DFT results

With r²SCAN, we obtain for Ti₈Si (#139) a second-highest principal plasma energy divided by the highest of 0.94, a planar-surface α_s of 39 %, a visible light transmission (VLT) at 10 nm film thickness of 24 %, a plasmonic quality factor −ε_1/ε_2 at 633 nm of 0.12, a R(633 nm) of 55 % and a 633 nm reflectivity contrast between light polarizations of 1 points.

With r²SCAN, we obtain for Sc₅Re₂C₇ (#65) a second-highest principal plasma energy divided by the highest of 0.81, a planar-surface α_s of 54 %, a visible light transmission (VLT) at 10 nm film thickness of 29 %, a plasmonic quality factor −ε_1/ε_2 at 633 nm of 0.00, a R(633 nm) of 44 % and a 633 nm reflectivity contrast between light polarizations of 9 points.